Computed values

Compound & Symmetry & Theory & Remark & Result \\
\hline
trigonal barium calcium selenide (BaCa$_{2}$Se$_{3}$) & No. 164 & r2SCAN+rVV10 & - & max. phonon frequency 249 cm⁻¹; maximum ω$_{LO}$(Γ) 249 cm⁻¹; average phonon wavenumber 133 cm⁻¹; Debye characteristic temperature from the first moment of the phonon spectrum 255 K; width of the largest phonon bandgap 0 cm⁻¹; phonon zero-point energy E$_{ZP}$ 24.8 meV atom⁻¹ \\
orthorhombic strontium lanthanum fluoride (Sr$_{2}$LaF$_{8}$) & No. 71 & DFT-r2SCAN & - & max. phonon frequency 404 cm⁻¹; average phonon wavenumber 212 cm⁻¹; Debye characteristic temperature from the first moment of the phonon spectrum 407 K; width of the largest phonon bandgap 0 cm⁻¹; phonon zero-point energy E$_{ZP}$ 39.4 meV atom⁻¹; gravimetric heat capacity at constant volume (298 K) 0.533 J g⁻¹ K⁻¹ \\
rhombohedral silver gold fluoride (AgAuF$_{2}$) & No. 166 & DFT-r2SCAN & has imaginary modes; may be too low, without LO-TO splitting & max. phonon frequency 502 cm⁻¹ \\
epsilon-In$_{2}$S$_{3}$ & - & DFT-r2SCAN & - & max. phonon frequency 341 cm⁻¹; average phonon wavenumber 189 cm⁻¹; Debye characteristic temperature from the first moment of the phonon spectrum 362 K; width of the largest phonon bandgap 0 cm⁻¹; phonon zero-point energy E$_{ZP}$ 35.1 meV atom⁻¹; gravimetric heat capacity at constant volume (298 K) 0.353 J g⁻¹ K⁻¹ \\
monoclinic lithium strontium gallium nitride (LiSrGaN$_{2}$) & No. 12 & DFT-r2SCAN & - & max. phonon frequency 742 cm⁻¹; maximum ω$_{LO}$(Γ) 737 cm⁻¹; average phonon wavenumber 337 cm⁻¹; Debye characteristic temperature from the first moment of the phonon spectrum 647 K; width of the largest phonon bandgap 27 cm⁻¹; phonon zero-point energy E$_{ZP}$ 62.7 meV atom⁻¹ \\
cubic Laves phase ThRu$_{2}$ & - & DFT-r2SCAN & - & max. phonon frequency 240 cm⁻¹; average phonon wavenumber 109 cm⁻¹; Debye characteristic temperature from the first moment of the phonon spectrum 210 K; width of the largest phonon bandgap 0 cm⁻¹; phonon zero-point energy E$_{ZP}$ 20.4 meV atom⁻¹; gravimetric heat capacity at constant volume (298 K) 0.168 J g⁻¹ K⁻¹ \\
TiP-type HfAs & No. 194 & DFT-r2SCAN & - & max. phonon frequency 256 cm⁻¹; average phonon wavenumber 157 cm⁻¹; Debye characteristic temperature from the first moment of the phonon spectrum 302 K; width of the largest phonon bandgap 27 cm⁻¹; phonon zero-point energy E$_{ZP}$ 29.2 meV atom⁻¹; gravimetric heat capacity at constant volume (298 K) 0.186 J g⁻¹ K⁻¹ \\
tetragonal CdSiN$_{2}$ & No. 122 & DFT-r2SCAN & - & max. phonon frequency 1004 cm⁻¹; maximum ω$_{LO}$(Γ) 1004 cm⁻¹; average phonon wavenumber 465 cm⁻¹; Debye characteristic temperature from the first moment of the phonon spectrum 892 K; width of the largest phonon bandgap 119 cm⁻¹; phonon zero-point energy E$_{ZP}$ 86.5 meV atom⁻¹ \\